When Cr3Pd2 [I4/mmm, no. 139] is calculated with MS-B86bl, the near-Fermi-level density of states (DOS, window half-width ≈ 0.2 eV) is 0.954 states/eV per atom.